r²SCAN+D3(BJ) gives a sheet of ZrSSe in C2/m (1 layer) (remark: doubtful: the k-points may have missed a band edge, or a crossing of bands) an effective mass of electrons of 0.47 m0.
DFT-PBE gives RhCo in R3̄m a ΔH_f of 0.1 eV per atom.
PBE+D3(BJ) predicts that the (0 1 0) face of CaF₂ in Pnma (3.6 Å thick) has an ionization potential of 9.1 eV. Experimentally, CaF2 (Fm-3m) has an ionisation energy of 11.96 eV (printed as work function, Fermi energy plus half the gap).
DFT-r2SCAN predicts that PtPdGe₂ in Pmc2₁ (remark: doubtful: it includes the strain energy of another functional's geometry) has a ΔH_f of -0.5 eV per atom.